DFT results

- MgY<sub>2</sub> (space group R32): DFT (PBEsol) mean atomic volume 28.2 Å3/atom
- PdAu (110) surface (space group Pm-3m), 11.4 Å slab: DFT (PBE) (remark: doubtful) density of states N(E) averaged over approximately E<sub>F</sub> ± 0.2 eV 0.747 states/eV per atom
- GeSe<sub>2</sub> (germanium diselenide), neutral Ge vacancy defect (VGe) in a sheet, Se-rich environment, 36 atoms per supercell: DFT (PBE) formation energy E<sub>f</sub> 1.65 eV
- Hf<sub>3</sub>Zr<sub>2</sub>N<sub>5</sub> (space group C2/m), C atom occupying a N lattice site (CN) (site 2 of 3), 1/15 substitution: DFT (PBEsol) density of states N(E) averaged over approximately E<sub>F</sub> ± 0.4 eV 0.291 states/eV per atom
- CdI2-type MgBr2 (space group P-3m1), Te substituting for Br, under -0.5% of biaxial strain in the (0001) plane, 1 in 18: vdW-DF-cx total spin magnetic moment of the cell 1 Bohr magnetons, largest local magnetic moment (spin contribution) 0.651 Bohr magnetons
- Cd2SSe (space group P3m1), (11-20) surface, 4.3 Å film: DFT (PBE) average distance from each atom to its closest neighbor 2.516 Å, distance between the top and bottom atomic planes of the slab 2.732 Å, minimum atomic pair distance r<sub>min</sub> 2.482 Å
- LaTaN2F2 (space group Cmc21): SevenNet-l3i5 (machine-learned potential) mean atomic volume 15.1 Å3/atom
- chalcopyrite copper aluminum disulfide (space group I-42d), neutral S vacancy defect (VS), supercell of 32 atoms: r2SCAN meta-GGA calculated largest eigenvalue gap in the neighborhood of the Fermi level 2.265 eV, calculated E<sub>gap</sub> (HOMO-LUMO) 2.265 eV; vs expt.: undoped CuAlS2 (chalcopyrite, I-42d): band gap = 3.49 eV